According to r²SCAN, La3N2O3Sc (Cm, No. 8) (remark: doubtful: the cell and its end members may not have kept one structure) has an energy of mixing ΔE_mix (reference states: La4N2O3 and Sc4N2O3, both in space group C2/m) of 67.41 meV per atom.